Computed values

Na2Pd(SO4)2 (P-1)
functional: r2SCAN meta-GGA
m*_DOS (electrons): 19 m0
electron effective density of states (Nc) at room temperature: 2e+21 cm^-3
gap to the next-higher conduction band: 3.37 eV
hole effective mass: 12 m0
m_dh*: 14 m0
N_v at room temperature: 1.3e+21 cm^-3